crystal, space group, case, functional, remark, result
LaCa3Ge2, "Pmc2_1, #26", -, r²SCAN, -, theoretical band gap 0.00 eV
MgC2(1 0 0), "P4_2/mnm, #136", 7.8-Å-thick slab, HSE, -, surface energy 1.11 J/m²
Pd7Fe5, "C2/m, #12", -, MEAM (force field), without LO-TO splitting, highest zone-center phonon frequency 209 cm⁻¹
half-Heusler NiZrGe, -, "P incorporated on the Ge sublattice (P_{Ge}), 1/8 substitution", HSE, doubtful: it includes the strain energy of another functional's geometry, substitution energy -0.25 eV
PtTe, -, "slab model of the (101) surface, ~14 Å thick, outermost Te replaced by Se", HISS, -, ionization potential 5.78 eV
Co3Fe2, "P-6m2, #187", "Ir incorporated on the Co sublattice (Ir_{Co}) (site 4 of 4), dopant: Ir, 16.7%", HSE, -, density of states within about 0.4 eV of the Fermi level 0.490 states/eV per atom; spin polarisation near the Fermi level -45.43 %; net spin moment of the cell 22.98 μB; largest spin moment on one atom 3.241 μB
Al3Ir(0001), "P6_3/mmc, #194", 11.6-Å-thick slab, HSE, doubtful: it includes the strain energy of another functional's geometry, surface energy 1.63 J/m²
LiCrGe2O6, C2/c, "(001) surface, 5.1 Å film", r2SCAN+rVV10, doubtful: it includes the strain energy of another functional's geometry, surface energy 1.60 J/m²
La9In3O2, P-3m1, -, r2SCAN+rVV10, -, density of states within about 0.4 eV of the Fermi level 0.867 states/eV per atom
CuNiSr2As2, "P-6m2, #187", "neutral Cu vacancy (V_{Cu}), 24-atom host supercell, chemical potentials taken from the elemental phases", BEEF-vdW, -, formation energy 0.61 eV
AlPd14Hf, "P4/mmm, #123", "neutral Pd vacancy (V_{Pd}) (site 5 of 5), 32-atom host supercell, chemical potentials taken from the elemental phases", GGA-PBEsol, -, formation energy 1.64 eV
Cu4Au8Ba, "C2/m, #12", "neutral Au vacancy (V_{Au}) (14-fold site), 26-atom host supercell, chemical potentials taken from the elemental phases", r²SCAN, -, formation energy 0.54 eV
cotunnite-type MnF2(0 0 1), -, 10.3-Å-thick slab, r²SCAN, "not the ground state; doubtful: the cells may differ in a second way, such as a distortion that only some of them made, so their differences needn't come from the stated change", ionization potential 5.83 eV
PtSnSe4, "C2/m, #12", -, HSE, -, theoretical band gap 0.86 eV
MgCd4S3Se2, Cm, -, HSE, -, theoretical widest gap near the Fermi level 2.112 eV; theoretical gap between filled and empty levels 2.112 eV
AlBAs2(1 0 0), "P-4m2, #115", 9.1-Å-thick slab, DFT-LDA, -, electron affinity 4.74 eV